Computed values

SiMe3(OMe) adsorbed on α-cristobalite SiO2(101) with 2.4 OSiMe3 and 2.4 OH per nm², undissociated, 0.61 molecules/nm² / CCSD(T)-corrected RPA+rSE//r2SCAN+rVV10 (remark: not checked against measurements; distant slab atoms move, so it may depend on the cell's size; one of several forms of this termination) / energy of adsorption, negative when adsorption is favorable -0.56 eV